Calculated properties

α-oxygen in C2/m, monoclinic, pressurized to 3 GPa by r2SCAN+D3(BJ) => average electron effective mass 1.66 m₀
BaO<sub>12</sub>Sr<sub>3</sub>Zr<sub>4</sub> in P-42m, tetragonal, +1% (001) biaxial strain by GLLB-SC => average electron effective mass 0.73 m₀
CH<sub>4</sub>N<sub>2</sub>Se in P-42<sub>1</sub>m, tetragonal, +3% (001) biaxial strain by r2SCAN+D3(BJ) (remark: doubtful: the result may have an error that comes from the set-up or the analysis) => average electron effective mass 2.08 m₀
PRhTh in F-43m, cubic by r2SCAN+SOC => average electron effective mass 0.33 m₀